Task: estimate the HSE06 hybrid DFT result for the Ir-Rh-Cu compound Ir<sub>2</sub>Rh<sub>2</sub>Cu (space group #8).
Answer: S-wave velocity of the polycrystalline material 3.102 km/s and Θ<sub>D</sub> (elastic) 433.2 K

Q: What does DFT (PBEsol) give for BaMnSn (space group P4/nmm)?
A: The S-wave velocity of the polycrystalline material is 1.871 km/s and the Θ<sub>D</sub> (elastic) is 201.3 K.

Q: What does EAM (force field) give for the Pd-Ag-Au compound Pd<sub>9</sub>AgAu<sub>2</sub> (space group #164)?
A: The S-wave velocity of the polycrystalline material is 1.788 km/s and the Θ<sub>D</sub> (elastic) is 242.7 K.

Q: What does DFT (PBEsol) give for CdLuNO (space group #51)?
A: The S-wave velocity of the polycrystalline material is 2.172 km/s and the Θ<sub>D</sub> (elastic) is 294.6 K.

Q: What does HSE06 hybrid DFT give for the Ta-Mn-Rh compound TaMnRh<sub>2</sub> (space group #123) (remark: doubtful: it relaxed to a cell whose proportions differ from the given one's by over 8%)?
A: The S-wave velocity of the polycrystalline material is 2.776 km/s and the Θ<sub>D</sub> (elastic) is 376.0 K.

Q: What does PET-OMat-S (machine-learned potential) give for CuHg<sub>2</sub>GaTe<sub>2</sub>SeS (space group #1)?
A: The S-wave velocity of the polycrystalline material is 1.640 km/s and the Θ<sub>D</sub> (elastic) is 179.6 K.

Q: What does r2SCAN meta-GGA give for sodium lithium strontium oxide (Na<sub>3</sub>LiSr<sub>2</sub>O<sub>4</sub>) (space group #8)?
A: The S-wave velocity of the polycrystalline material is 3.368 km/s and the Θ<sub>D</sub> (elastic) is 455.7 K.

Task: estimate the DFT (PBEsol) result for the Co-Ni compound CoNi<sub>8</sub> (space group #139).
Answer: S-wave velocity of the polycrystalline material 3.491 km/s and Θ<sub>D</sub> (elastic) 531.4 K

Q: What does HSE06 hybrid DFT give for SrAu<sub>2</sub>SiS<sub>3</sub>Se (space group #1)?
A: The S-wave velocity of the polycrystalline material is 1.255 km/s and the Θ<sub>D</sub> (elastic) is 141.8 K.

Q: What does r2SCAN meta-GGA give for GaAl<sub>3</sub>PN<sub>3</sub> (space group #6)?
A: The S-wave velocity of the polycrystalline material is 5.125 km/s and the Θ<sub>D</sub> (elastic) is 728.1 K.

Task: estimate the DFT-LDA result for ScTaO4 (space group Cmmm).
Answer: S-wave velocity of the polycrystalline material 3.771 km/s and Θ<sub>D</sub> (elastic) 554.8 K

Q: What does PET-MAD-S 1.6+D3(BJ) (machine-learned potential) give for Fr<sub>2</sub>Rb<sub>2</sub>Ag<sub>4</sub>TeSe<sub>3</sub> (space group #8)?
A: The S-wave velocity of the polycrystalline material is 1.529 km/s and the Θ<sub>D</sub> (elastic) is 159.6 K.